Calculated properties

Within r2SCAN+rVV10, Ba8Sr6Ir (space group R-3) is found to have a density of states within about 0.4 eV of the Fermi level of 1.208 states/eV per atom.
The (11-20) surface of BaMgCu2 (space group R-3m) (4.5 Å film) was studied in HSE12s (remark: doubtful), where its density of states within about 0.2 eV of the Fermi level equals 0.365 states/eV per atom.
Ag2TeI4 (space group I4/m) was studied in HSE06 hybrid DFT, where its lattice constant a equals 8.406 Å, its lattice constant c equals 7.865 Å, its density equals 5.085 g/cm³, its mean distance to the nearest neighbour equals 2.892 Å and its shortest distance between two atoms equals 2.878 Å.
NiCu2(0001) surface (space group P-3m1) (6.1 Å thick) was studied in r2SCAN meta-GGA, where its mean distance to the nearest neighbour equals 2.477 Å, its distance between the film's outermost nuclei equals 4.033 Å and its shortest distance between two atoms equals 2.477 Å.
Within DFT (PBEsol), Sc2InGa4AlAs8 (space group Pm) is found to have a volume of 24.8 Å³ per atom.
FeIr2Rh(100) surface (space group I4/mmm) (7.6 Å thick) was studied in TM, where its work function equals 5.08 eV.
The (100) surface of Be4B (space group P4/nmm) (6.7 Å film) was studied in BEEF-vdW, where its surface energy equals 2.20 J/m².
A Cd-on-Ga substitution (Cd_Ga) (site 1 of 3) in Ca2Au3InGa4 (space group P-4m2) (doped with 25% cadmium) was studied in DFT (PBEsol), where its density of states within about 0.4 eV of the Fermi level equals 0.408 states/eV per atom.
Cr2Fe5(001) surface (space group I4/mmm) (9.6 Å thick) was studied in r2SCAN meta-GGA, where its work function equals 3.87 eV.
A (001) film of AuCuIn (about 14 Å thick (on the ordered crystal's own axes), with Pd for the outermost In) was studied in r2SCAN meta-GGA, where its work function equals 5.01 eV.
The (110) surface plane of sodium peroxide (NaO) (space group Cmce) (4.3 Å thick) was studied in DFT (PBEsol), where its surface energy equals 0.54 J/m².
Pd2Te2SeS (space group P2_1) was studied in DFT (PBEsol), where its formation energy equals -0.22 eV per atom.
A Mn-on-Co substitution (Mn_Co) (site 2 of 3) in FeCo5Pt6 (space group P4/mmm) (doped with 10% manganese) was studied in DFT (PBEsol), where its density of states within about 0.4 eV of the Fermi level equals 1.130 states/eV per atom, its spin polarisation near the Fermi level equals -42.18 %, its net spin moment of the cell equals 29.66 μB and its largest spin moment on one atom equals 3.354 μB.
Within BEEF-vdW, PdIrTe3(010) surface (space group Cmc2_1) (10.4 Å thick) is found to have a surface energy of 0.56 J/m².
Within HSE06 hybrid DFT, the (100) surface of ZrTa2N (space group P4/nmm) (8.2 Å film) is found to have a work function of 3.43 eV.
Within AM05, Nb substituting for Sn in alpha-Sn (space group Fd-3m) (1 in 32) is found to have a density of states within about 0.4 eV of the Fermi level of 0.260 states/eV per atom.
CdZn4S2Se3(11-20) surface (space group R3m) (6.0 Å thick) was studied in HSE06 hybrid DFT, where its surface energy equals 0.40 J/m².
Within r2SCAN meta-GGA, a neutral Y-on-Sr antisite in SrYGa (space group P4/nmm) (24-atom cell) is found to have a largest shift of a host atom of 0.253 Å.
Within DFT-LDA, a P-on-S substitution (P_S) (site 3 of 4) in W2MoVS8 (space group Imm2) (substitution level 1/16) (remark: doubtful: it includes the strain energy of another functional's geometry) is found to have a substitution energy of 1.97 eV.
NbMoPt4(110) surface (space group Pmmm) (4.5 Å thick) was studied in PBEsol+DMFT, where its largest lasting moment of a d shell in the paramagnet equals 0.154 μB, its largest instantaneous moment of a d shell equals 1.820 μB and its mass enhancement of the quasiparticles equals 1.079.
PtNi3(10-10) surface (space group R-3m) (5.3 Å thick) was studied in HSE06 hybrid DFT (remark: doubtful), where its work function equals 4.47 eV.
Within r2SCAN+rVV10, neutral Mo on the Se site (Mo_Se) (site 4 of 4) in TaNb2MoSe8 (space group Pmm2) (24-atom supercell) is found to have a density of states within about 0.4 eV of the Fermi level of 0.449 states/eV per atom.
An Ag-on-Zn substitution (Ag_Zn) (site 3 of 3) in Ca2Zn4AlGe3 (space group P-4m2) (substitution level 1/16) was studied in r2SCAN meta-GGA, where its density of states within about 0.4 eV of the Fermi level equals 0.178 states/eV per atom.
Within SOGGA11, Ti substituting for Sc (site 1 of 3) in Sc3ZrGe2C2 (space group P3m1) (1 in 12) is found to have a density of states within about 0.4 eV of the Fermi level of 0.276 states/eV per atom.